First-principles data

bare α-quartz SiO2(0001), closed by siloxane bridges, band of the wag of CH2 bonded to C and N (mixed with the umbrella of CH3 bonded to C; 4 modes per cell) at the reacting site after the step Hf(NEtMe)4 → Hf(NEtMe)3* + NEtMe*, simulation cell of 1.4 nm² by r2SCAN+rVV10 (remark: not checked against measurements; the product may have lower forms) → infrared band strength per cell for out-of-plane polarisation 4.7 km/mol
clean 2×1-reconstructed Si(001) surface, band of the wag of SiH2 bonded to two Si (one mode per cell) at the reacting site after the step SiH2(g) → SiH2* (at the two atoms of one dimer (bare Si and bare Si)), simulation cell of 2.4 nm² by rev-vdW-DF2 (remark: not checked against measurements; the product may have lower forms) → infrared band strength per cell for out-of-plane polarisation 0.0 km/mol
β-Si3N4(0001) with NH2 and NH coverages of 6.0 and 6.0 nm⁻², band of the antisymmetric Si-N stretch of NH bonded to two Si (one mode per cell) at the reacting site after the step N-H* + SiMe2(NMe2)2 → N-SiMe2(NMe2)* + HNMe2, simulation cell of 1.5 nm² by DFT-PBEsol (remark: not checked against measurements; the product may have lower forms; rough, from few k-points) → integrated IR absorption intensity per cell, summed over both in-plane polarisations 82 km/mol
clean Si0.5Ge0.5(001)-2×1, band of the Si-H stretch of SiH bonded to two Ge and Si (one mode per cell) at the reacting site after the step GeH4(g) → GeH3* + H* (at the two atoms of one dimer (bare Si and bare Si)), 2.5 nm² cell by r2SCAN+rVV10 (remark: not checked against measurements; this method's intensities are noisy on Si and Ge, and weak ones by twofold or more; the product may have lower forms) → infrared band strength per cell for out-of-plane polarisation 13 km/mol
otherwise H-covered Ge(110), band of the Ge-H stretch of GeH bonded to two Ge (one mode per cell) at the reacting site after the step GeH3* → GeH* + H2(g) (at two bonded surface atoms (Ge-GeH3 and Ge-H)), 1.4 nm² cell by DFT-PBEsol (remark: not checked against measurements; the product may have lower forms) → infrared band strength per cell for out-of-plane polarisation 8.5 km/mol
AlN(10-10) surface with each top-layer Al capped by one NH2 and each top-layer N by one H, band of the symmetric N-H stretch of weakly hydrogen-bonded NH2 bonded to Al (one mode per cell) at the reacting site after the step N-H* + Hf(NMe2)4 → N-Hf(NMe2)3* + HNMe2, simulation cell of 0.9 nm² by DFT-PBEsol (remark: not checked against measurements; the product may have lower forms) → infrared band strength per cell for out-of-plane polarisation 5.4 km/mol
hydroxylated (111) surface of bixbyite In2O3 with a bridging OH density of 3.4 nm⁻², band of the Si-O stretch of O bonded to two In and Si (one mode per cell) at the reacting site after the step O-H* + SiMe3(NMe2) → O-SiMe3* + HNMe2, simulation cell of 1.8 nm² by DFT-PBEsol (remark: not checked against measurements; the product may have lower forms; rough, from few k-points) → integrated IR absorption intensity per cell, summed over both in-plane polarisations 110 km/mol
HfO2(-111) (monoclinic, hydroxylated, terminal OH 2.3/nm², bridging OH 2.3/nm²), band of the antisymmetric Mo-O stretch of O bonded to Hf and Mo (mixed with the bend of OH bonded to two Hf; 3 modes per cell) at the reacting site after the step O-H* + MoO2Cl2 → O-MoO2Cl* + HCl, simulation cell of 1.3 nm² by r2SCAN+rVV10 (remark: not checked against measurements; the product may have lower forms) → infrared band strength per cell for out-of-plane polarisation 42 km/mol
surface-hydroxylated α-Al2O3(0001) with bridge-bonded OH at an areal density of 15.3 nm⁻², band of the Al-O stretch of OH bonded to two Al (mixed with the motion of the slab's own bonds; one mode per cell) at the reacting site after the step O-H* + SiMe2(NMe2)2 → O-SiMe2(NMe2)* + HNMe2, simulation cell of 1.4 nm² by DFT-PBEsol (remark: not checked against measurements; the product may have lower forms; less sure, as it couples to atoms that were held) → infrared band strength per cell for out-of-plane polarisation 29 km/mol
Ru(0001), with a full layer of H in fcc hollows, band of the up-and-down vibration of H bonded to three Ru (16 modes per cell), simulation cell of 1.0 nm² by rev-vdW-DF2 (remark: not checked against measurements) → infrared band strength per cell for out-of-plane polarisation 0.9 km/mol